Q: What does r²SCAN, against HSE06's band edges give for Alᵢ in Ag₂BeSiS₄ (space group I-4, #82)?
A: The donor energy level below the bottom of the conduction band is 1.42 eV, the energy of the defect's acceptor level (E_VBM = 0) is 2.29 eV and the deepest defect energy level (above the VBM or below the CBM, whichever is closer) is 1.53 eV.